Ag(111) (Fm3̄m) contact to InSiTe₃(0001) (P3̄1m) by r2SCAN+rVV10 with HSE06 band edges (remark: this method failed a lab check: a barrier's change between two metals on one substrate) → Schottky barrier to the conduction band 0.103 eV, Schottky barrier to the valence band 0.770 eV
Au(111) (Fm3̄m) contact to MgH₂(101) (P4₂/mnm) by r2SCAN+rVV10 with HSE06 band edges (remark: this method failed a lab check: a barrier's change between two metals on one substrate) → Schottky barrier to the conduction band 1.85 eV, Schottky barrier to the valence band 3.03 eV
C(0001) (P6₃/mmc) contact to TiO₂(110) (P4₂/mnm) by r2SCAN+rVV10 with HSE06 band edges (remark: this method failed a lab check: a barrier's change between two metals on one substrate) → Schottky barrier to the conduction band 0.671 eV, Schottky barrier to the valence band 2.70 eV
Al(100) (Fm3̄m) contact to LaCuO₂(011̄2) (R3̄m), fit 2 by r2SCAN+rVV10 with HSE06 band edges (remark: this method failed a lab check: a barrier's change between two metals on one substrate) → Schottky barrier to the conduction band 1.02 eV, Schottky barrier to the valence band 2.80 eV
Hf(101̄1) (P6₃/mmc) contact to YPO₄(110) (I4₁/amd) by r2SCAN+rVV10 with HSE06 band edges (remark: this method failed a lab check: a barrier's change between two metals on one substrate) → Schottky barrier to the conduction band 2.42 eV, Schottky barrier to the valence band 5.45 eV
Mo3Si on BeTe(110) by r2SCAN with HSE06 band edges (remark: this method failed a lab check: a barrier's change between two contacts on one III–V crystal; this method failed a lab check: a barrier's change between two nitrides or other such compounds on Si or Ge) → Schottky barrier to the conduction band 1.83 eV, Schottky barrier to the valence band 0.577 eV
SrHg(110) (Pm3̄m) contact to C(100) (Fd3̄m), fit 2 by r2SCAN+rVV10 with HSE06 band edges (remark: this method failed a lab check: a barrier's change between two metals on one substrate) → Schottky barrier to the conduction band 4.17 eV, Schottky barrier to the valence band 1.14 eV
FeAl₆(001) (Cmcm) contact to GeO₂(101̄1) (P3₁21) by r2SCAN+rVV10 with HSE06 band edges (remark: this method failed a lab check: a barrier's change between two metals on one substrate) → Schottky barrier to the conduction band 0.128 eV, Schottky barrier to the valence band 5.30 eV
single-layer GaTe on a NbSe₂ electrode by r2SCAN+rVV10 with HSE06 band edges (remark: this method failed a lab check: a barrier's change between two contacts, against spectra) → Schottky barrier to the conduction band 1.65 eV, Schottky barrier to the valence band 0.469 eV
NiSb(101̄0) (P6₃/mmc) contact to HfO₂(001) (P4₂/nmc) by r2SCAN+rVV10 with HSE06 band edges (remark: this method failed a lab check: a barrier's change between two metals on one substrate) → Schottky barrier to the conduction band 2.46 eV, Schottky barrier to the valence band 3.85 eV
TiSi on GaSb(001) by r2SCAN with HSE06 band edges (remark: this method failed a lab check: a barrier's change between two contacts on one III–V crystal; this method failed a lab check: a barrier's change between two nitrides or other such compounds on Si or Ge) → Schottky barrier to the conduction band 0.388 eV, Schottky barrier to the valence band 0.150 eV
Sb₂Te(0001) (P3̄m1) contact to PbTi₃O₇(001) (P2₁/m) by r2SCAN+rVV10 with HSE06 band edges (remark: this method failed a lab check: a barrier's change between two metals on one substrate) → Schottky barrier to the conduction band 0.807 eV, Schottky barrier to the valence band 2.48 eV
LiTl(110) (Pm3̄m) contact to AlN(112̄0) (P6₃mc) by r2SCAN+rVV10 with HSE06 band edges (remark: this method failed a lab check: a barrier's change between two metals on one substrate) → Schottky barrier to the conduction band 2.72 eV, Schottky barrier to the valence band 2.92 eV
R-3m Bi(01-12) on P4/nmm PrOBr(001) by r2SCAN+rVV10 with HSE06 band edges (remark: this method failed a lab check: a barrier's change between two metals on one substrate; 4f levels left out) → Schottky barrier to the conduction band 1.64 eV, Schottky barrier to the valence band 3.74 eV
amorphous Zn₀.₆B₀.₄O₁.₂ gate dielectric on GaN by r2SCAN with hybrid band edges (remark: a learned potential made the glass; this method failed a lab check: barrier for electrons) → band offset CBM(Zn₀.₆B₀.₄O₁.₂) − CBM(GaN) 1.33 eV
Pm-3m RuAl(110) on R-3m NaInS2(10-14), fit 2 by r2SCAN+rVV10 with HSE06 band edges (remark: this method failed a lab check: a barrier's change between two metals on one substrate) → Schottky barrier to the conduction band 0.0210 eV, Schottky barrier to the valence band 2.78 eV